With r²SCAN+rVV10, we obtain for Cs2RbBAs2 in C2/c an elastic tensor component C46 of 0.4 GPa.

With r2SCAN meta-GGA, we obtain for Sr2PdPtN2 in Pmmm an elastic tensor component C44 of 33.7 GPa, an elastic tensor component C55 of 32.7 GPa and an elastic tensor component C66 of 25.3 GPa.

Calculations on Ba2Au5Zn5 in Amm2 with r2SCAN meta-GGA yield an elastic tensor component C11 of 91.9 GPa, an elastic tensor component C12 of 51.8 GPa, an elastic tensor component C13 of 58.1 GPa, an elastic tensor component C22 of 101 GPa, an elastic tensor component C23 of 59.7 GPa and an elastic tensor component C33 of 102 GPa.

With r²SCAN+U, we obtain for Ba2CrO4 in Pnma (remark: elastically unstable) an elastic tensor component C11 of 165 GPa, an elastic tensor component C12 of 46.2 GPa, an elastic tensor component C13 of 44.5 GPa, an elastic tensor component C22 of 103 GPa, an elastic tensor component C23 of 39.6 GPa and an elastic tensor component C33 of 98.5 GPa.

Calculations on GeSiSe3 in C2/m with r²SCAN+rVV10 yield an elastic tensor component C46 of -7.1 GPa.

Calculations on WCrRhIr in Pmmm with r2SCAN meta-GGA yield an elastic tensor component C11 of 517 GPa, an elastic tensor component C12 of 215 GPa, an elastic tensor component C13 of 190 GPa, an elastic tensor component C22 of 425 GPa, an elastic tensor component C23 of 210 GPa and an elastic tensor component C33 of 398 GPa.

Calculations on KAg3Te2 in C2/m with r²SCAN+rVV10 (remark: elastically unstable) yield an elastic tensor component C44 of 8.9 GPa, an elastic tensor component C55 of 11.7 GPa, an elastic tensor component C66 of 4.6 GPa, an elastic tensor component C15 of -4.8 GPa, an elastic tensor component C25 of 3.4 GPa and an elastic tensor component C35 of 0.5 GPa.

Calculations on PdSeO4 in C2/c with r2SCAN meta-GGA yield an elastic tensor component C11 of 66.7 GPa, an elastic tensor component C12 of 20.6 GPa, an elastic tensor component C13 of 23.2 GPa, an elastic tensor component C22 of 18.2 GPa, an elastic tensor component C23 of 17.5 GPa and an elastic tensor component C33 of 59.6 GPa.

Calculations on Pd3Au2B in Immm with r2SCAN meta-GGA yield an elastic tensor component C11 of 179 GPa, an elastic tensor component C12 of 124 GPa, an elastic tensor component C13 of 142 GPa, an elastic tensor component C22 of 257 GPa, an elastic tensor component C23 of 119 GPa and an elastic tensor component C33 of 252 GPa.

With r2SCAN meta-GGA, we obtain for Sc4Ir2Zn in R-3m an elastic tensor component C11 of 157 GPa, an elastic tensor component C12 of 102 GPa, an elastic tensor component C13 of 94.7 GPa, an elastic tensor component C33 of 165 GPa, an elastic tensor component C44 of 48.0 GPa and an elastic tensor component C14 of 7.9 GPa.

Calculations on PdPt7Si2 in I4/mmm with r2SCAN meta-GGA yield an elastic tensor component C11 of 309 GPa, an elastic tensor component C12 of 219 GPa, an elastic tensor component C13 of 180 GPa, an elastic tensor component C33 of 314 GPa, an elastic tensor component C44 of 66.1 GPa and an elastic tensor component C66 of 129 GPa.

Calculations on MgV8O20 in Pm with r²SCAN+U+rVV10 yield an elastic tensor component C11 of 121 GPa, an elastic tensor component C12 of 56.3 GPa, an elastic tensor component C13 of 24.1 GPa, an elastic tensor component C22 of 204 GPa, an elastic tensor component C23 of 32.3 GPa and an elastic tensor component C33 of 58.8 GPa.